[r2SCAN+rVV10 with HSE06 band edges] Pm3̄m Cu₃Au(110) on I4₁/amd ScVO₄(101) (remark: this method failed a lab check: a barrier's change between two metals on one substrate): n-SBH = 0.317 eV, p-SBH = 3.82 eV
[DFT-r2SCAN] FeNi/Al₂O₃ interface (remark: a learned potential made the glass; this method failed a lab check: effective work function on HfO₂): effective workfunction Φ_eff = 4.38 eV